Calculated properties

We ran r2SCAN+rVV10 on a 2D sheet of TlCaSCl (remark: doubtful) and found that its ionization potential (IP) is 7.26 eV.

When a 2D sheet of AlGaSeS (two layers, parallel, Se over S) is calculated with DFT (LDA) (remark: doubtful), the ionization potential (IP) is 5.17 eV.